adsorbate-free CoSi2(111) cut to expose an intact Si-Co-Si sandwich layer, Co atom (in C2CoNO3; bonded to N and 2 C, and to Si and Co of the surface) of reacted Co(CO)3(NO) (split into C2CoNO3 (on Co and Si) and CO (on Co)), 0.91 nm⁻² coverage by r2SCAN+rVV10 (remark: other products may be lower) => bond length Co-N 1.65 Å, shortest bond length Co-C 1.76 Å, longest bond length Co-C 1.78 Å, bond length Co-Si (to the surface) 2.55 Å, bond length Co-Co (to the surface) 2.61 Å, height above the adsorbate-free surface's top heavy atom 1.9 Å